First-principles data

compound	space group	system	method	remark	result
diamond-cubic Ge	Fd-3m	P on Ge's site next to Si on Ge's site, at the measured lattice, charge +1, C3v symmetry	PBEsol	-	bond length r(Si–P) at the defect centre (64-site cell, one-point Brillouin-zone sampling) 2.349 angstrom
AlN(10-10), with one NH2 on each top Al and one H on each top N	-	Ta atom (in H7N3Ta; bonded to 3 N, and to 2 N of the surface) of the adsorbed product of the step N-H* + N-Ta(NH2)4* → (N)2Ta(NH2)3* + NH3 (earlier: TaCl5 binds at N-H and loses Cl as HCl, then NH3 replaces the grafted group's Cl with NH2, releasing HCl (four times)), coverage 1.08 per nm²	r2SCAN+rVV10	one NH2 had gained or lost an atom beforehand, which the equation doesn't show; the product may have lower forms	d_min(Ta–N) 2.02 angstrom; distance from Ta to its farthest bonded N neighbor 2.59 angstrom; minimum Ta–N bond distance to the substrate 1.80 angstrom; longest Ta–N(surf) bond length 1.98 angstrom; height h above the top non-H atom of the adsorbate-free slab 1.2 angstrom
Ca-doped tetragonal (P42/nmc) ZrO2 with Ca on 6.25% of cation sites and compensating vacancies on 3.12% of O sites	-	in-plane lattice fixed to the polar phase's (001) plane at -2% biaxial strain, most stable orientation of this phase, one Zr30Ca2O62 special quasirandom structure	PBEsol	the same calculation in r2SCAN+rVV10 missed its lab check; the monoclinic phase is strongly distorted	energy difference with respect to the film in the monoclinic phase -21.4 meV per formula unit
transition state of the gas-phase addition W((CH3)3CN)2(N(CH3)2)2 + H2 → WH((CH3)3CNH)((CH3)3CN)(N(CH3)2)2	-	reaction path with spin multiplicity 1	ωB97X-D3(BJ)	-	imaginary frequency magnitude 1652 1/cm; length of the additional W-H bond between the two reactants 1.89 angstrom; W-H Mayer bond order (extra bond between the reactants) 0.31; Hirshfeld group charge Q of the atoms originating from the first reactant 0.00 e
diffusion of H atoms along the Σ5 (210) symmetric tilt grain boundary ([001] tilt axis) in bcc W	-	-	RPBE	the same calculation in r2SCAN missed its lab check	H interstitial migration barrier along [001] 0.19 eV; H interstitial migration barrier along [1-20] 0.72 eV
an extra Rh atom in amorphous silicon oxycarbide with 9% C and no H	-	charge +1, mean over cells	r2SCAN	the glass is a bond-switching model	Bader charge of Rh at the migration saddle point 0.22 e; net spin moment at the migration saddle point 0.7 Bohr magnetons; nearest-neighbor distance of Rh at the transition state of migration 2.09 angstrom; strain energy of the amorphous host at the migration saddle point 2.54 eV
Si(100)-(2×1), with one Cl on each dimer atom	-	one impact of a neutral 75 eV Ar atom, incident along the normal, aimed at a point 0.1 Å from the highest Si atom, on a line that passes 0.75 Å from Cl 1.9 Å above the top and 0.10 Å from Si at the top, slab at 0 K	r2SCAN molecular dynamics	not checked against measurements; one trajectory, not a mean	outgoing kinetic energy of the scattered argon projectile 1.41 eV; ratio of outgoing to incoming kinetic energy for scattered argon 1.9 %; kinetic energy of the Cl ejected from the front 0.93 eV; exit angle of the Cl ejected from the front (from the normal) 52 degrees; polar exit angle θf of scattered Ar, measured from the normal 40 °; scattering angle of reflected Ar relative to the incident direction 140 °
first transition state in the aqueous cleavage of the Si-H bond of SiH2(OH)-H by HF	-	3 further explicit waters, etchant at 1 mol/L, associative path; at this point: Si-F forms and 2 H transfers	B3LYP-D4/C-PCM	-	Si–H(leaving group) distance 1.485 angstrom; imaginary frequency magnitude 569 1/cm; length of the forming Si–F bond 1.918 angstrom; angle between the forming bond and the leaving-group bond 88 °
Sb substituting for Si at the coincidence interface of tetragonal MoSi2(110) with N-terminated WC-type TaN(0001)	-	one solute atom per 0.71 nm², matched at 4:9 surface cells, rotated by 0.1°, TaN strained by 2.8% and 2.5%	r2SCAN	not checked against measurements; an idealized interface, with no sites tried inside the TaN; the host has moments that may be an artifact; the fracture surfaces are metastable	E_seg at the TaN fracture surface vs. a bulk MoSi2 substitutional site (negative = bound) -2.78 eV
the aqueous cleavage of the Ti-O bond of TiF3-OSi(OH)3 (a cluster model of a silicate of Ti) by H2O2 (keeping its O-O bond)	-	3 further explicit waters, etchant at 1 mol/L, a path on which the metal first binds the new group	r2SCAN-D4/SMD//B3LYP-D4	this method missed its lab check; includes the metal's uptake of water; the metal may hold too few waters; forms with a further bridge, which can be much lower, were left out	Gibbs free energy of the reactant complex relative to the separated reactants at 25 °C -40.3 kJ mol⁻¹; ΔG of TS1 for Ti-O bond formation at 25 °C with respect to the separate reactants -12.2 kJ mol⁻¹; free-energy difference at 25 °C (first intermediate, with the bond intact and a non-water entering group attached to the metal, minus separated reactants) -40.3 kJ mol⁻¹; G(INT2) − G(separated reactants) at 25 °C (bond intact, new non-aqua ligand on the metal) -22.4 kJ mol⁻¹; Gibbs free energy of the third intermediate (bond intact, new non-water ligand on the metal) relative to the separated reactants at 25 °C -47.0 kJ mol⁻¹; fourth-intermediate Gibbs energy measured from the separated reactants, with the bond whole and a new group other than water on the metal, 25 °C -36.7 kJ mol⁻¹
tetragonal PbTiO3	P4mm	vanadium (V, which isn't a vacancy) on Ti's site	DD-RSH-CAM	this method missed its lab check on levels	zero-phonon transition energy for hole capture by the q = -1 defect 2.16 eV; reorganisation energy λ for hole capture by a centre of charge -1 1.42 eV; ⟨ħω⟩ (h⁺ capture, initial q = -1) 76 meV; lower bound on the HR factor for hole capture at charge -1 18.5; classical nonradiative hole-trapping barrier (defect charge -1 before capture) 0.10 eV
the transition state of the gas-phase ligand exchange WBr5 + SiH2I2 → WBr4I + SiH2BrI	-	doublet path	ωB97X-D3(BJ)	-	length of the W-Br bond being cleaved 2.64 angstrom; MBO(W–Br) for the breaking bond 0.57; length of the Si-I bond being cleaved 2.73 angstrom; MBO(Si–I) for the breaking bond 0.63; length of the forming W–I bond 2.75 angstrom; Mayer bond order of the forming W-I bond 0.75
rutile SnO2	P42/mnm	Nb on Sn's site next to Zn on Sn's site, charge +1, spin 1, about C1 symmetry, nucleus: Zn with 4 O at 1.93 to 2.22 Å, part of the defect, 2.32 Å from the atom with the most spin	PBEsol on HSE06 geometries	not a gapped ground state in this method	quadrupole coupling constant of ⁶⁷Zn 18.8 MHz; Voronoi spin population of the atom 0.014 electrons
(44-81) twin boundary in TaN of WC structure type	-	-	r2SCAN	not checked against measurements; a lower structure may exist	separation energy 4.23 J/m²
gaseous RhO(hfac)(CO)2	-	hfac: hexafluoroacetylacetonate	r2SCAN-D4//ωB97X-D3(BJ)	a species has a lower, rearranged form	singlet–triplet splitting E(S) − E(T) 14.4 kJ mol⁻¹
a-In–Ga–Zn–O with cation ratio In:Ga:Zn = 1:1:2	-	O atom (bonded to 1 In, 1 Ga and 1 Zn at 1.81 to 2.02 Å), quenched structure 8, no defects	r2SCAN	such values missed their lab check; a learned potential made the glass	nuclear quadrupole coupling constant C_Q of ¹⁷O 5.34 MHz; EFG tensor asymmetry 0.70
Mo((CH3)3CN)2Cl2 adsorbed on Mo(110) precovered with 11.4 Si per nm²	-	in-plane cell area 1.75 nm²	r2SCAN+rVV10//rev-vdW-DF2	the same calculation in rev-vdW-DF2 missed its lab check on clean surfaces; the surface itself rearranges; an adsorbed state may be short-lived; it may split as it lands; the clean surface was searched harder than the layer	E_ads − E_ads(clean surface), positive if weaker 3.08 eV
Σ3 (112)[1-10] symmetric tilt grain-boundary diffusion of the substitutional Mo–vacancy pair, vacancy on Al sites, in CsCl-type IrAl	-	-	r2SCAN	not checked against measurements; a path might leave an antisite behind; not relaxed in its magnetic state	barrier height for diffusive migration along [11-1] 3.83 eV; lowest activation energy for migration along the boundary minus that in the bulk -0.95 eV; migration barrier in the easiest direction minus the bulk's, plus the segregation energy -1.52 eV
Mo2C	Pbcn	Be diffusing by the vacancy mechanism, substituting for Mo, with an Mo vacancy partner, cell setting a < c < b, rich conditions bounded by the elemental phases or by spontaneous vacancy formation, other compounds neglected	r2SCAN	this method missed its lab check; diffusion in real samples may be far faster	Q with thermal equilibrium vacancies (Mo-rich limit) 4.65 eV; Q with thermal equilibrium vacancies (C-rich limit) 4.40 eV
gaseous AlH(OEt)	-	name: ethoxohydridoaluminium	G0W0@ωB97X-D3(BJ)//ωB97X-D3(BJ)	not checked against measurements	IE of occupied level 7, numbered from the top with degenerate levels merged 13.8 eV; IE of occupied level 8, numbered from the top with degenerate levels merged 14.5 eV; IE of occupied level 9, numbered from the top with degenerate levels merged 16.1 eV; IE of occupied level 10, numbered from the top with degenerate levels merged 16.6 eV; IE of occupied level 11, numbered from the top with degenerate levels merged 16.7 eV; IE of occupied level 12, numbered from the top with degenerate levels merged 20.5 eV
amorphous indium-gallium oxide (1:5 In:Ga)	-	O atom (neighbours Ga at 1.82 Å (which has 4 O), Ga at 1.89 Å (5 O), Ga at 1.89 Å (4 O); 3.89 Å from the defect) at interstitial H (charge -1; as H on metal; nearest metals Ga at 1.6 Å, Ga at 2.3 Å, Ga at 2.4 Å, Ga at 2.9 Å and In at 3.2 Å)	r2SCAN	not checked against measurements; a learned potential made the glass; usually not the lowest form at this charge; without the cell's charged background, about 0.2 eV higher per unit of positive charge; with the core hole its sign may differ	O 1s binding energy shift in the initial-state approximation, relative to the O mean in the pristine film -0.07 eV; initial-state O 1s core-level shift (CLS) from the same atom's binding energy in the pristine structure -0.62 eV
bare NiSi(010), in the setting Pnma, whose b is the shortest axis	-	I atom (bonded to Hf, and to Si of the surface) of intact adsorbed HfI4, coverage 0.89 per nm²	r2SCAN on r2SCAN+rVV10 geometries	the thin slab distorts; the surface is metastable, as it has a lower form; partly dissociated, with a bond stretched by over 18%; at best metastable, as a reacted form is lower	ground-state q_Bader(I) -0.46 e; final-state Bader charge of I, including the core-hole charge -0.01 e; Bader electron gain ΔN of the adsorbate in response to core ionization (overestimates the transferred charge) 0.69
PtAl2	Fm-3m	Ag diffusing by the vacancy mechanism, Al-site substitutional–vacancy pair, vacancy also on the Al site	r2SCAN	-	QB(Ag, TS) from Bader charge analysis -0.21 e; local magnetic moment on Ag in the transition state 0 Bohr magnetons; saddle-point relaxation volume 0.3 Å³; shortest Ag–Pt separation in the transition-state geometry 2.67 angstrom; shortest Ag–Al separation in the transition-state geometry 2.75 angstrom
beta-Ga2O3	C2/m	Li on Ga's site next to N on O's site, charge +2, at a 3-fold site of O and a 4-fold site of Ga, C1 symmetry, local vibrational mode: the highest of 3	RPBE at r2SCAN's lattice	its lab check passed, but had no case like this	harmonic mode frequency ω (80-site supercell, Brillouin zone sampled at one point) 1084 1/cm